First-principles data

r2SCAN gives wurtzite GaN doped with 16.7% La on the cation sites ((0001) film at +2% biaxial strain, one quasi-random Ga40La8N48 cell, uniform polarization reversal through the layered hexagonal structure) (remark: the same calculation in r2SCAN+rVV10 missed its lab check; real films switch at far lower fields) an intrinsic coercive field from the path's steepest slope (forward) of 33.8 MV/cm and an intrinsic coercive field from the path's steepest slope (backward) of 34.0 MV/cm.

r²SCAN+rVV10 predicts that Si-alloyed polar Pca2₁ ZrO2 with Si on 3.12% of cation sites (stress-free, one quasi-random Zr31SiO64 cell, uniform polarization reversal with oxygen crossing the cation planes, through Pbcm) (remark: this method missed its lab check; real films switch at far lower fields) has an intrinsic coercive field from the path's steepest slope (forward) of 17.0 MV/cm and an intrinsic coercive field from the path's steepest slope (backward) of 17.0 MV/cm.

r2SCAN predicts that wurtzite AlN doped with 16.7% Dy on the cation sites (stress-free, one quasi-random Al40Dy8N48 cell, uniform polarization reversal through the layered hexagonal structure) (remark: the same calculation in r2SCAN+rVV10 missed its lab check; real films switch at far lower fields) has an intrinsic coercive field from the path's steepest slope (forward) of 29.7 MV/cm and an intrinsic coercive field from the path's steepest slope (backward) of 29.0 MV/cm.

r2SCAN predicts that wurtzite ZnO doped with 66.7% Mg on the cation sites ((0001) film at +2% biaxial strain, one quasi-random Mg32Zn16O48 cell, uniform polarization reversal through the layered hexagonal structure) (remark: the same calculation in r2SCAN+rVV10 missed its lab check; real films switch at far lower fields) has an intrinsic coercive field from the path's steepest slope (forward) of 7.6 MV/cm and an intrinsic coercive field from the path's steepest slope (backward) of 7.6 MV/cm.

r²SCAN+rVV10 gives polar orthorhombic (Pca21) HfO2 with Ni on 6.25% of the cation sites and compensating vacancies on 3.12% of the O sites (stress-free, one quasi-random Hf30Ni2O62 cell, uniform polarization reversal through the tetragonal structure) (remark: this method missed its lab check; the tetragonal structure is distorted; real films switch at far lower fields) an intrinsic coercive field from the path's steepest slope (forward) of 25.8 MV/cm and an intrinsic coercive field from the path's steepest slope (backward) of 16.4 MV/cm.

LDA gives ZrO2:(Ga,Nb) in the polar Pca2₁ phase, on 3.12% and 3.12% of cation sites respectively (stress-free, one quasi-random Zr30GaNbO64 cell, uniform polarization reversal with oxygen crossing the cation planes, through Pbcm) (remark: the same calculation in r2SCAN+rVV10 missed its lab check; real films switch at far lower fields) an intrinsic coercive field from the path's steepest slope (forward) of 13.0 MV/cm and an intrinsic coercive field from the path's steepest slope (backward) of 12.7 MV/cm.

r2SCAN predicts that wurtzite ZnO with Mg on 50% of the cation sites (stress-free, one quasi-random Zn24Mg24O48 cell, uniform polarization reversal through the layered hexagonal structure) (remark: the same calculation in r2SCAN+rVV10 missed its lab check; real films switch at far lower fields) has an intrinsic coercive field from the path's steepest slope (forward) of 10.4 MV/cm and an intrinsic coercive field from the path's steepest slope (backward) of 10.5 MV/cm.

r2SCAN gives germanium-doped wurtzite Zn0.67Mg0.33O (2.08% of the cation sites) with 2.08% compensating cation vacancies (stress-free, one quasi-random Zn30Mg16GeO48 cell, uniform polarization reversal through the layered hexagonal structure) (remark: the same calculation in r2SCAN+rVV10 missed its lab check; real films switch at far lower fields) an intrinsic coercive field from the path's steepest slope (forward) of 11.9 MV/cm and an intrinsic coercive field from the path's steepest slope (backward) of 9.2 MV/cm.

r²SCAN+rVV10 predicts that Hf0.5Zr0.5O2:(In,Ta) in the polar Pca2₁ phase, on 12.5% and 12.5% of cation sites respectively (stress-free, one quasi-random Hf12Zr12In4Ta4O64 cell, uniform polarization reversal through the tetragonal structure) (remark: this method missed its lab check; real films switch at far lower fields) has an intrinsic coercive field from the path's steepest slope (forward) of 13.1 MV/cm and an intrinsic coercive field from the path's steepest slope (backward) of 12.5 MV/cm.

r²SCAN+rVV10 gives wurtzite GaN doped with 12.5% B on the cation sites (stress-free, one quasi-random Ga42B6N48 cell, uniform polarization reversal through the layered hexagonal structure) (remark: this method missed its lab check; real films switch at far lower fields) an intrinsic coercive field from the path's steepest slope (forward) of 37.3 MV/cm and an intrinsic coercive field from the path's steepest slope (backward) of 37.3 MV/cm.

r²SCAN+rVV10 predicts that Ce-alloyed polar Pca2₁ HfO2 with Ce on 37.5% of cation sites (stress-free, one quasi-random Hf20Ce12O64 cell, uniform polarization reversal through the tetragonal structure) (remark: this method missed its lab check; the polar phase is strongly distorted; real films switch at far lower fields) has an intrinsic coercive field from the path's steepest slope (forward) of 2.4 MV/cm and an intrinsic coercive field from the path's steepest slope (backward) of 3.1 MV/cm.

r2SCAN gives polar orthorhombic (Pca21) HfO2 with Sc on 12.5% of the cation sites and compensating vacancies on 3.12% of the O sites (stress-free, one quasi-random Hf28Sc4O62 cell, uniform polarization reversal with oxygen crossing the cation planes, through Pbcm) (remark: the same calculation in r2SCAN+rVV10 missed its lab check; real films switch at far lower fields) an intrinsic coercive field from the path's steepest slope (forward) of 17.5 MV/cm and an intrinsic coercive field from the path's steepest slope (backward) of 17.7 MV/cm.

r²SCAN+rVV10 predicts that polar orthorhombic (Pca21) HfO2 with Sm on 12.5% of the cation sites and compensating vacancies on 3.12% of the O sites (stress-free, one quasi-random Hf28Sm4O62 cell, uniform polarization reversal with the polar and spacer layers swapping roles) (remark: this method missed its lab check; real films switch at far lower fields) has an intrinsic coercive field from the path's steepest slope (forward) of 10.0 MV/cm and an intrinsic coercive field from the path's steepest slope (backward) of 1.9 MV/cm.

r2SCAN gives polar orthorhombic (Pca21) ZrO2 with Sc on 6.25% of the cation sites and compensating vacancies on 1.56% of the O sites ((111) film at +2% biaxial strain, one quasi-random Zr30Sc2O63 cell, uniform polarization reversal through the tetragonal structure) (remark: the same calculation in r2SCAN+rVV10 missed its lab check; real films switch at far lower fields) an intrinsic coercive field from the path's steepest slope (forward) of 5.2 MV/cm and an intrinsic coercive field from the path's steepest slope (backward) of 5.6 MV/cm.

r²SCAN+rVV10 gives polar orthorhombic (Pca21) ZrO2 with Sr on 3.12% of the cation sites and compensating vacancies on 1.56% of the O sites ((001) film at -1% biaxial strain, one quasi-random Zr31SrO63 cell, uniform polarization reversal with the polar and spacer layers swapping roles) (remark: this method missed its lab check; real films switch at far lower fields) an intrinsic coercive field from the path's steepest slope (forward) of 9.0 MV/cm and an intrinsic coercive field from the path's steepest slope (backward) of 7.3 MV/cm.

LDA predicts that wurtzite GaN doped with 16.7% Sc on the cation sites ((0001) film at +1% biaxial strain, one quasi-random Ga40Sc8N48 cell, uniform polarization reversal through the layered hexagonal structure) (remark: the same calculation in r2SCAN+rVV10 missed its lab check; real films switch at far lower fields) has an intrinsic coercive field from the path's steepest slope (forward) of 31.2 MV/cm and an intrinsic coercive field from the path's steepest slope (backward) of 31.4 MV/cm.

r2SCAN predicts that polar orthorhombic (Pca21) ZrO2 with Lu on 6.25% of the cation sites and compensating vacancies on 1.56% of the O sites (stress-free, one quasi-random Zr30Lu2O63 cell, uniform polarization reversal through the tetragonal structure) (remark: the same calculation in r2SCAN+rVV10 missed its lab check; real films switch at far lower fields) has an intrinsic coercive field from the path's steepest slope (forward) of 7.9 MV/cm and an intrinsic coercive field from the path's steepest slope (backward) of 6.9 MV/cm.

PBEsol gives HfO2:(Y,Nb) in the polar Pca2₁ phase, on 3.12% and 3.12% of cation sites respectively (stress-free, one quasi-random Hf30YNbO64 cell, uniform polarization reversal through the tetragonal structure) (remark: the same calculation in r2SCAN+rVV10 missed its lab check; real films switch at far lower fields) an intrinsic coercive field from the path's steepest slope (forward) of 16.4 MV/cm and an intrinsic coercive field from the path's steepest slope (backward) of 16.5 MV/cm.

PBEsol predicts that polar orthorhombic (Pca21) ZrO2 with Si on 3.12% of the cation sites and uncompensated vacancies on 1.56% of the O sites (stress-free, one quasi-random Zr31SiO63 cell, uniform polarization reversal through the tetragonal structure) (remark: the same calculation in r2SCAN+rVV10 missed its lab check; real films switch at far lower fields) has an intrinsic coercive field from the path's steepest slope (forward) of 9.0 MV/cm and an intrinsic coercive field from the path's steepest slope (backward) of 6.8 MV/cm.

LDA gives Ti-alloyed polar Pca2₁ Hf0.5Zr0.5O2 with Ti on 12.5% of cation sites (stress-free, one quasi-random Hf14Zr14Ti4O64 cell, uniform polarization reversal through the tetragonal structure) (remark: the same calculation in r2SCAN+rVV10 missed its lab check; the tetragonal structure is distorted; real films switch at far lower fields) an intrinsic coercive field from the path's steepest slope (forward) of 10.1 MV/cm and an intrinsic coercive field from the path's steepest slope (backward) of 14.7 MV/cm.

r2SCAN predicts that polar orthorhombic (Pca21) HfO2 with Ti on 6.25% of the cation sites (stress-free, one quasi-random Hf30Ti2O64 cell, uniform polarization reversal with oxygen crossing the cation planes, through Pbcm) (remark: the same calculation in r2SCAN+rVV10 missed its lab check; real films switch at far lower fields) has an intrinsic coercive field from the path's steepest slope (forward) of 17.5 MV/cm and an intrinsic coercive field from the path's steepest slope (backward) of 17.5 MV/cm.

PBEsol predicts that polar o-phase Hf0.5Zr0.5O2 (Pca2_1) doped with Sc on 6.25% of cation sites, with 1.56% of the O sites vacant for charge compensation and a further 3.12% vacant uncompensated (stress-free, one quasi-random Hf15Zr15Sc2O61 cell, uniform polarization reversal with the polar and spacer layers swapping roles) (remark: the same calculation in r2SCAN+rVV10 missed its lab check; real films switch at far lower fields) has an intrinsic coercive field from the path's steepest slope (forward) of 10.8 MV/cm and an intrinsic coercive field from the path's steepest slope (backward) of 5.9 MV/cm.

PBEsol predicts that polar orthorhombic (Pca21) HfO2 with Mg on 3.12% of the cation sites and compensating vacancies on 1.56% of the O sites ((111) film at -3% biaxial strain, one quasi-random Hf31MgO63 cell, uniform polarization reversal with oxygen crossing the cation planes, through Pbcm) (remark: the same calculation in r2SCAN+rVV10 missed its lab check; real films switch at far lower fields) has an intrinsic coercive field from the path's steepest slope (forward) of 16.0 MV/cm and an intrinsic coercive field from the path's steepest slope (backward) of 17.1 MV/cm.

PBEsol predicts that Ti-alloyed polar Pca2₁ ZrO2 with Ti on 6.25% of cation sites ((111) film at +1% biaxial strain, one quasi-random Zr30Ti2O64 cell, uniform polarization reversal through the tetragonal structure) (remark: the same calculation in r2SCAN+rVV10 missed its lab check; real films switch at far lower fields) has an intrinsic coercive field from the path's steepest slope (forward) of 8.1 MV/cm and an intrinsic coercive field from the path's steepest slope (backward) of 10.9 MV/cm.

LDA predicts that wurtzite AlN doped with 41.7% Sc on the cation sites ((0001) film at +2% biaxial strain, one quasi-random Al28Sc20N48 cell, uniform polarization reversal through the layered hexagonal structure) (remark: the same calculation in r2SCAN+rVV10 missed its lab check; real films switch at far lower fields) has an intrinsic coercive field from the path's steepest slope (forward) of 3.2 MV/cm and an intrinsic coercive field from the path's steepest slope (backward) of 3.4 MV/cm.

LDA gives polar orthorhombic (Pca21) ZrO2 with Mg on 3.12% of the cation sites and compensating vacancies on 1.56% of the O sites (stress-free, one quasi-random Zr31MgO63 cell, uniform polarization reversal through the tetragonal structure) (remark: the same calculation in r2SCAN+rVV10 missed its lab check; real films switch at far lower fields) an intrinsic coercive field from the path's steepest slope (forward) of 8.1 MV/cm and an intrinsic coercive field from the path's steepest slope (backward) of 7.4 MV/cm.

r2SCAN predicts that wurtzite Al0.75Sc0.25N with Lu on 4.17% of the cation sites (stress-free, one quasi-random Al34Sc12Lu2N48 cell, uniform polarization reversal through the layered hexagonal structure) (remark: the same calculation in r2SCAN+rVV10 missed its lab check; real films switch at far lower fields) has an intrinsic coercive field from the path's steepest slope (forward) of 18.2 MV/cm and an intrinsic coercive field from the path's steepest slope (backward) of 17.4 MV/cm.

r2SCAN gives ZrO2:(Lu,Ta) in the polar Pca2₁ phase, on 12.5% and 12.5% of cation sites respectively (stress-free, one quasi-random Zr24Lu4Ta4O64 cell, uniform polarization reversal with the polar and spacer layers swapping roles) (remark: the same calculation in r2SCAN+rVV10 missed its lab check; another path to the same state is lower; real films switch at far lower fields) an intrinsic coercive field from the path's steepest slope (forward) of 9.8 MV/cm and an intrinsic coercive field from the path's steepest slope (backward) of 10.5 MV/cm.

LDA predicts that Hf0.5Zr0.5O2:(Gd,Ta) in the polar Pca2₁ phase, on 6.25% and 6.25% of cation sites respectively (stress-free, one quasi-random Hf14Zr14Gd2Ta2O64 cell, uniform polarization reversal with oxygen crossing the cation planes, through Pbcm) (remark: the same calculation in r2SCAN+rVV10 missed its lab check; real films switch at far lower fields) has an intrinsic coercive field from the path's steepest slope (forward) of 17.0 MV/cm and an intrinsic coercive field from the path's steepest slope (backward) of 17.0 MV/cm.

PBEsol predicts that polar orthorhombic (Pca21) HfO2 with uncompensated vacancies on 1.56% of the O sites ((111) film at 0% biaxial strain, Hf32O63 cell, uniform polarization reversal through the tetragonal structure) (remark: the same calculation in r2SCAN+rVV10 missed its lab check; real films switch at far lower fields) has an intrinsic coercive field from the path's steepest slope (forward) of 18.3 MV/cm and an intrinsic coercive field from the path's steepest slope (backward) of 20.0 MV/cm.

r²SCAN+rVV10 predicts that wurtzite GaN doped with 4.17% Gd on the cation sites (stress-free, one quasi-random Ga46Gd2N48 cell, uniform polarization reversal through the layered hexagonal structure) (remark: this method missed its lab check; real films switch at far lower fields) has an intrinsic coercive field from the path's steepest slope (forward) of 39.1 MV/cm and an intrinsic coercive field from the path's steepest slope (backward) of 39.2 MV/cm.

PBEsol predicts that polar orthorhombic (Pca21) HfO2 with Mn on 3.12% of the cation sites and compensating vacancies on 1.56% of the O sites (stress-free, one quasi-random Hf31MnO63 cell, uniform polarization reversal with the polar and spacer layers swapping roles) (remark: the same calculation in r2SCAN+rVV10 missed its lab check; another path to the same state is lower; real films switch at far lower fields) has an intrinsic coercive field from the path's steepest slope (forward) of 17.3 MV/cm and an intrinsic coercive field from the path's steepest slope (backward) of 15.4 MV/cm.